DFT results

zinc blende indium phosphide (No. 216), rhodium at the indium position, μ_tot(q = +1) = 1 μB, μ_tot(q = 0) = 2 μB / HISS (remark: the spin is unsure; this method missed its lab check) / transition level above valence band (+1/0) 0.49 eV / transition level below conduction band (+1/0) 1.24 eV
3R-MoS2 (R3m), interstitial C / r²SCAN+rVV10 with HSE06 band edges (remark: a lower state may be missing) / transition level above valence band (0/-1) 0.58 eV / transition level below conduction band (0/-1) 0.84 eV / transition level above valence band (-1/-2) 1.06 eV / transition level below conduction band (-1/-2) 0.36 eV
an extra Mo atom in amorphous La2Si2O7, mean over cells' lowest sites / r²SCAN+rVV10 on r²SCAN geometries (remark: not checked against measurements; a learned potential made the glass) / transition level above valence band (+5/+4) 1.95 eV / transition level above valence band (+4/+3) 2.80 eV / transition level above valence band (+3/+2) 3.29 eV / transition level above valence band (+2/0) 3.56 eV
WSe2 (2H, freestanding monolayer, 2% biaxial compression) with F in place of one Se atom / r²SCAN+rVV10+SOC (remark: such values missed their lab check) / transition level above valence band (+1/0) 0.64 eV / transition level below conduction band (+1/0) 0.78 eV / transition level relative to the vacuum level (+1/0) -4.39 eV / transition level above valence band (0/-1) 1.35 eV / transition level below conduction band (0/-1) 0.07 eV / transition level relative to the vacuum level (0/-1) -3.67 eV
α-alumina (No. 167), carbon at the oxygen position, M_tot = 0 μ_B at q = +6, M_tot = 1 μ_B at q = +5, metastable state at q = +5 / r²SCAN (remark: it has rearranged away from the named sites; one charge is never the lowest (negative U); the same atoms are lower as another defect; an unsure charge correction; this method missed its lab check) / transition level above valence band (+6/+5) 1.73 eV / transition level below conduction band (+6/+5) 5.43 eV
rhombohedral bismuth selenide, tin at the selenium position, substitutional on Wyckoff letter c (multiplicity 6), bismuth coordination number 3, mean neighbour distance 2.85 Å / DD-RSH-CAM (remark: spin-orbit coupling matters here, and is left out; a less sure level; may be too deep; this method missed its lab check) / transition level above valence band (+4/+3) 0.49 eV / transition level below conduction band (+4/+3) 0.25 eV
cristobalite-like germanium diselenide (No. 122), tantalum interstitial / HSE06 (remark: a lower state may be missing; spin-orbit coupling matters here, and is left out; less sure for a partly filled d or f shell; a charge may not be stable; the host's gap may be too narrow; this method missed its lab check) / transition level above valence band (+3/+2) 0.29 eV / transition level below conduction band (+3/+2) 2.16 eV / transition level above valence band (+2/+1) 1.11 eV / transition level below conduction band (+2/+1) 1.34 eV / transition level above valence band (+1/0) 1.32 eV / transition level below conduction band (+1/0) 1.13 eV
monolayer puckered GeSe (free-standing) containing F_Se / HSE06 (remark: such values missed their lab check) / transition level above valence band (+1/0) 0.82 eV / transition level below conduction band (+1/0) 1.08 eV / transition level relative to the vacuum level (+1/0) -4.29 eV
α-gallium nitride, complex formed by the hydrogen interstitial and manganese at the gallium position, global-minimum configuration found for each charge state / r²SCAN (remark: the pair may not be bound; not checked against measurements) / transition level above valence band (+2/+1) 0.18 eV / pressure coefficient of the transition level's height above the valence band (+2/+1) -2 meV/GPa / pressure coefficient of the transition level's depth below the conduction band (+2/+1) 37 meV/GPa
zinc blende cadmium telluride (No. 216), missing cadmium atom, μ_tot(q = -1) = 1 μB, μ_tot(q = -2) = 0 μB / r²SCAN (remark: one charge is never the lowest (negative U); this method missed its lab check) / transition level above valence band (-1/-2) 0.32 eV / transition level below conduction band (-1/-2) 0.85 eV
ordered Hf0.5Zr0.5O2 (No. 7), rhodium at the hafnium position, μ_tot(q = 0) = 1 μB, μ_tot(q = -1) = 0 μB / HSE06 / transition level above valence band (0/-1) 1.91 eV / transition level below conduction band (0/-1) 3.71 eV
monoclinic zirconia (No. 14), arsenic at the oxygen position, O site surrounded by 3 Zr atoms averaging 2.09 Å away, m_tot(q = 0) = 1 μB, m_tot(q = -1) = 0 μB / DD-r²SCAN (remark: it has rearranged away from the named sites; one charge is never the lowest (negative U)) / transition level above valence band (0/-1) 3.77 eV / transition level below conduction band (0/-1) 2.24 eV
monoclinic HfO2 (P21/c), C on O's site next to La on Hf's site, on the O site with 3 Hf neighbours at a mean 2.08 Å, net spin 1 μB at charge +2 and 2 μB at charge +1, in a metastable form at charge +1 / r²SCAN (remark: it has rearranged away from the named sites; one charge is never the lowest (negative U); this method missed its lab check) / transition level above valence band (+2/+1) 3.19 eV / transition level below conduction band (+2/+1) 1.39 eV
C-type yttrium oxide, copper at the yttrium position, 6-fold O-coordinated Y site, mean distance 2.28 Å, total magnetic moment 2 μB for q = 0 and 1 μB for q = -1, metastable configuration for q = -1 / r²SCAN (remark: this method missed its lab check) / transition level above valence band (0/-1) 1.47 eV / transition level below conduction band (0/-1) 3.20 eV
InGaZnO4 (IGZO) (No. 10), complex formed by an oxygen self-interstitial and aluminum at the zinc position, ordered cation arrangement, net magnetization 1 μB (q = 0), 0 μB (q = -1) / HISS (remark: one charge is never the lowest (negative U); this method missed its lab check) / transition level above valence band (0/-1) 2.27 eV / transition level below conduction band (0/-1) 1.78 eV
ZrSiO4 (I41/amd), Na on Si's site / HSE06 (remark: a charge may not be stable; the host's gap may be too narrow) / transition level above valence band (+3/+2) 1.07 eV / transition level below conduction band (+3/+2) 5.39 eV / transition level above valence band (+2/+1) 1.25 eV / transition level below conduction band (+2/+1) 5.21 eV
BiSbTe3 (P2/m), interstitial H, an ordered alloy / HSE06 (remark: an unsure finite-size correction; a charge may not be stable; a lower state may be missing; spin-orbit coupling matters here, and is left out; this method missed its lab check) / transition level above valence band (+1/-1) 0.52 eV / transition level below conduction band (+1/-1) 0.11 eV
HfSiO4 (I41/amd), Zn on Hf's site, net spin 1 μB at charge -1 and 0 μB at charge -2 / r²SCAN (remark: one charge is never the lowest (negative U); less sure for a partly filled level; this method missed its lab check) / transition level above valence band (-1/-2) 0.50 eV / transition level below conduction band (-1/-2) 5.50 eV
4H-silicon carbide, complex formed by titanium at the silicon position and chlorine at the carbon position, global-minimum configuration found for each charge state / DD-r²SCAN (remark: the spin is unsure; not checked against measurements) / transition level above valence band (+2/+1) 2.28 eV / pressure coefficient of the transition level's height above the valence band (+2/+1) 9 meV/GPa / pressure coefficient of the transition level's depth below the conduction band (+2/+1) -6 meV/GPa
ordered Mg0.125Zn0.875Se (No. 216), silicon interstitial, atomically ordered alloy / DD-RSH-CAM (remark: a lower state may be missing; the guest may have taken a host atom's site; this method missed its lab check) / transition level above valence band (+4/+2) 1.11 eV / transition level below conduction band (+4/+2) 2.09 eV
rhombohedral bismuth telluride (No. 166), tungsten at the bismuth position / DD-RSH-CAM (remark: spin-orbit coupling matters here, and is left out; less sure for a partly filled d or f shell; a charge may not be stable; this method missed its lab check) / transition level above valence band (+1/0) 0.03 eV / transition level below conduction band (+1/0) 0.66 eV
PbZrO3 (lead zirconate) (No. 55), silver at the zirconium position / HSE06 (remark: less sure for a partly filled d or f shell; a charge may not be stable; the carriers may be the host's own; the host's gap is unsure) / transition level above valence band (+1/0) 0.09 eV / transition level below conduction band (+1/0) 3.84 eV
amorphous SiO2 (densified) containing one interstitial Co atom, cell average, taking the minimum-energy configuration from each cell / DD-PBE0 on r²SCAN geometries (remark: not checked against measurements; the glass is a bond-switching model) / transition level above valence band (+2/+1) 5.15 eV / transition level above valence band (+1/0) 6.25 eV / transition level above valence band (0/-1) 8.02 eV
interstitial B inside the layer in free-standing monolayer InSe / r²SCAN+rVV10+SOC (remark: such values missed their lab check) / transition level above valence band (+2/+1) -0.66 eV / transition level below conduction band (+2/+1) 2.70 eV / transition level relative to the vacuum level (+2/+1) -6.90 eV